formula; space group; case; measured; functional; remark; result
beta-Nb2N; P-31m; -; Nb2N (phase not stated): band gap = 0 eV (a metal, no gap); WC; -; computed band-gap energy 0.00 eV
SnSSe; -; nanosheet; -; LDA+SOC; doubtful; electron affinity (EA) 5.27 eV
Tl2BiSbTe4; C2/m; -; -; PBEsol; -; "Hill shear modulus 21.56 GPa; polycrystalline Young's modulus (Hill) 53.84 GPa; Poisson's ratio (Voigt–Reuss–Hill average) 0.249; longitudinal sound speed in the polycrystalline material 2.866 km s⁻¹; transverse elastic wave velocity in the polycrystal 1.657 km s⁻¹; Debye temperature Θ_D from the average sound velocity 170.7 K"
InGa2AlP4; Amm2; -2% biaxial strain in the (100) plane; -; LDA; -; computed direct gap E_g,dir 1.103 eV
rhombohedral HfSnO4; R-3m; -; -; PBEsol; -; ΔH_f -2.54 eV per atom
orthorhombic Sn2GeSiN4; Pmc21; -; -; PET-OMAD-S (machine-learned potential); -; incompressibility 125 GPa
Bi2NbTe3; P-3m1; -; -; PBEsol; -; "crystal density 8.782 g/cc; mean nearest-neighbour distance 3.068 Å; cell parameter a 4.786 Å; lattice parameter c 8.519 Å; ⟨d⟩ from the Nb site to its 6 NNs 2.907 Å"
hexagonal Ge3Si; P-6m2; -; -; GFN1-xTB (tight binding); without LO-TO splitting; highest phonon wavenumber at q = 0 (without LO–TO splitting) 371 1/cm
LaAlO3; R3m; -; LaAlO3 (perovskite, R-3c): density = 6.532 g/cm³ (from unit-cell volume); PBE+D3(BJ); -; "crystal density 5.264 g/cc; mean nearest-neighbour distance 2.097 Å; cell parameter a 3.471 Å; lattice parameter c 19.40 Å; ⟨d⟩ from the La site to its 4 NNs 2.208 Å"
orthorhombic BaSrTi2O6; Amm2; -; -; PBEsol; -; "cell parameter a 7.846 Å; lattice parameter b 5.588 Å; lattice parameter c 5.601 Å; crystal density 5.635 g/cc; mean nearest-neighbour distance 2.063 Å; shortest Ti–neighbor distance in the first coordination shell 1.881 Å"
GeSi3C3Sn; P3m1; at 1.5 GPa; -; LDA; -; electronic density of states near the Fermi level (within about 0.2 eV) 0.224 states/eV per atom
rhombohedral Na2PtO6; R-3; P = 6 GPa; -; PBE; -; "cell parameter a 5.854 Å; lattice parameter c 9.940 Å; crystal density 5.692 g/cc; mean nearest-neighbour distance 1.719 Å; shortest Pt–neighbor distance in the first coordination shell 2.010 Å; longest center-to-vertex distance in the Pt coordination polyhedron 2.010 Å"
monoclinic Cd3HgZn2Se6; Cm; -; -; r²SCAN; -; V/N 26.9 Å³ per atom
GeS; -; nanosheet; -; revPBE+SOC; -; electron affinity (EA) 3.25 eV
orthorhombic InGaTe2; I222; -4.5% equibiaxial strain in (001), other strain components zero; -; PBE; without LO-TO splitting; highest phonon wavenumber at q = 0 (without LO–TO splitting) 205 1/cm
pyrite-type CdSe2; -; -; -; PET-MAD-S 1.6 (machine-learned potential); -; "Hill shear modulus 23.56 GPa; polycrystalline Young's modulus (Hill) 61.45 GPa; C11 82.03 GPa; C12 37.35 GPa; C44 24.41 GPa"